Calculated properties

r²SCAN predicts that Pb substituting for Sn (site 1 of 2) in Mg2Sn5 in P4/mbm (5% Pb) has a lattice parameter along the a axis of 10.49 angstrom, a c-axis lattice parameter of 3.269 angstrom and a change in average atomic volume of 1.077 %.
SCAN gives neutral interstitial Li (Li_i) in orthorhombic Li2SrAsH in Cmcm (40-atom host supercell, chemical potentials taken from the elemental phases) (remark: doubtful: it includes the strain energy of another functional's geometry) an energy of formation of 1.95 eV.
r²SCAN+rVV10 gives trigonal intermetallic NiCu5 in P-3m1 (remark: doubtful: it includes the strain energy of another functional's geometry) a formation energy from the elements of 0.01 eV/atom.
r²SCAN gives a (001) slab of intermetallic CoNi2 (ca. 10 Å thick) an electron work function of 4.68 eV.
PBEsol predicts that the (100) surface of LaAg2Al2 in I4/mmm (4.5 Å film) has a density of states N(E) averaged over approximately EF ± 0.2 eV of 0.919 states/eV per atom.
GW (G₀W₀@r²SCAN) gives monoclinic ordered Hf0.75Ti0.25O2 in Pm a calculated maximum gap around the Fermi energy of 3.992 eV and a calculated energy separation between the highest filled and lowest empty states of 3.992 eV.
HSE06 gives α-uranium disilicide (remark: doubtful: it includes the strain energy of another functional's geometry) a formation energy from the elements of -0.31 eV/atom. As measured, it has a formation enthalpy of -129.7 kJ/mol (tetragonal, 298 K).
HISS predicts that the (11-20) face of trigonal KMgSbCl6 in P312 (13.4 Å thick) has an ionization energy of 7.71 eV.
r²SCAN predicts that the (11-20) face of trigonal GaBAs2 in P3m1 (7.3 Å thick) has an ionization energy of 5.17 eV.
r²SCAN predicts that a Ti substitutional on Nb (Ti_Nb) in tetragonal intermetallic MgNbPd6 in P4/mmm (1 of 4 replaced) has a density of states N(E) averaged over approximately EF ± 0.4 eV of 0.566 states/eV per atom.
rMS-RPBEl gives the (100) surface of HfNbSn in I4/mmm (4.0 Å film) an electron work function of 3.92 eV.
r²SCAN+SOC predicts that a neutral Zn vacancy (V_Zn) (site 5 of 5) in tetragonal intermetallic Ca2PdZn7 in P-4m2 (30-atom host supercell, chemical potentials taken from the elemental phases) (remark: doubtful: it includes the strain energy of another functional's geometry) has an energy of formation of 0.84 eV.
HSEsol gives the (100) face of tetragonal scandium titanium phosphide (ScTiP) in P4/nmm (13.0 Å thick) a calculated bandgap energy of 0.00 eV.
r²SCAN predicts that a neutral Ge vacancy (V_Ge) (site 1 of 2) in orthorhombic manganese iron germanide (Mn2FeGe3) in Cmmm (36-atom host supercell, chemical potentials taken from the elemental phases) has an energy of formation of 2.32 eV.
r²SCAN predicts that a Se substitutional on Cl (Se_Cl) (14-fold site) in trigonal YH6Cu3O6Cl3 in P-3m1 (1 of 6 replaced) (remark: not the ground state; doubtful: the cells may be in different spin or electronic states, so their differences needn't come from the stated change) has a total spin moment per cell of 7 μB.
HSE06 gives As substituting for Se in K2PbSSe in P-1 (1 in 6) a lattice parameter along the a axis of 4.362 angstrom, a b of 9.129 angstrom, a c-axis lattice parameter of 9.573 angstrom, an average distance from the dopant site to its 2 nearest neighbors of 2.807 angstrom and a change in average atomic volume of -0.018 %.
BLYP gives the (11-20) surface of Nb2CSb in R-3m (11.4 Å film) a density of states N(E) averaged over approximately EF ± 0.2 eV of 0.728 states/eV per atom.
PBEsol predicts that a Zn substitutional on Ru (Zn_Ru) in orthorhombic ruthenium diboride (1 of 8 replaced) has a substitution energy E_sub of 3.21 eV.
r²SCAN gives a neutral Ti vacancy (Vac_Ti) (14-fold site) in rhombohedral intermetallic Ti6V7 in R-3m (supercell size: 52 atoms) a density of states N(E) averaged over approximately EF ± 0.4 eV of 1.708 states/eV per atom.
r²SCAN predicts that tetragonal intermetallic Fe2CoNi4 in I4/mmm has a density of states N(E) averaged over approximately EF ± 0.4 eV of 0.938 states/eV per atom, a spin polarisation in the vicinity of the Fermi level of -69.91 % and a largest single-site spin moment (m_max) of 2.785 μB.
PBEsol gives the (110) face of cubic intermetallic MgNbCo2 in Fm-3m (8.4 Å thick) a surface energy σ of 2.01 J/m2.
HSE06 gives an In substitutional on Cd (In_Cd) in orthorhombic francium cadmium telluride (Fr2CdTe2) in Ibam (1 of 6 replaced) a lattice parameter along the a axis of 8.148 angstrom, a b of 15.76 angstrom, a c-axis lattice parameter of 7.594 angstrom, an average distance from the dopant site to its 4 nearest neighbors of 3.014 angstrom and a change in average atomic volume of 0.845 %.
HSEsol predicts that a Mn substitutional on Al (Mn_Al) in Ta2AlC MAX phase (Mn doping level: 12.5%) has a density of states N(E) averaged over approximately EF ± 0.4 eV of 0.270 states/eV per atom, a spin polarisation in the vicinity of the Fermi level of -0.79 %, a total spin moment per cell of 4.389 μB and a largest single-site spin moment (m_max) of 4.315 μB.
r²SCAN gives monoclinic yttrium copper germanide (Y2Cu2Ge) in C2/m an average volume per atom of 19.6 Å3/atom.